monoclinic ZrO2 [P2_1/c, monoclinic], Bi incorporated on the Zr sublattice (Bi(Zr)), M_tot = 1 μ_B at q = 0, M_tot = 0 μ_B at q = -1
functional: r2SCAN
remark: one charge is never the lowest (negative U); such energies were too low in their lab check
vertical photoluminescence energy for electron capture at charge 0: 2.06 eV
vertical electron photoionization energy of the defect in charge state -1: 3.63 eV